Calculated properties

| compound | theory | remark | adatom adsorption energy, E_ads = E(slab+atom) − E(slab) − E(atom) [eV] |
|---|---|---|---|
| single Ni atom adsorbed on Mo(211) | r2SCAN+rVV10 | this method missed its lab check on metal adatoms; the slab's magnetism may be an artefact | -4.862 |